Computed values

gas-phase reaction WO2F → WO2 + F / CCSD(T)//PBE0-D3(BJ) / reaction enthalpy at 298 K 583.0 kJ/mol